compound	space group	method	polycrystalline longitudinal sound velocity [km/s]	transverse elastic wave velocity in the polycrystal [km/s]	θ_D from the mean sound velocity [K]
Ta6Cr2MoCo3	Immm, orthorhombic	PBEsol	5.082	2.581	353.4
ordered AgBr0.5I0.5Cl	P1, triclinic	rVV10	2.535	1.168	129.0
ordered TaMo1.5W0.5	Cmmm, orthorhombic	PBEsol	5.413	2.854	376.7
KRbLaYTeS3	Pm, monoclinic	HSE06	4.053	2.328	245.1
FePd3	I4/mmm, tetragonal	PBEsol	5.165	2.566	355.7
Na2InSbI3Br3	P1, triclinic	PBEsol	2.205	1.037	105.0
TiMo2V	F-43m, cubic	MACE-MPA-0 (machine-learned potential)	5.656	2.396	324.6
ordered In0.625Ga0.375Sb	I-4m2, tetragonal	PBEsol	3.636	1.977	206.1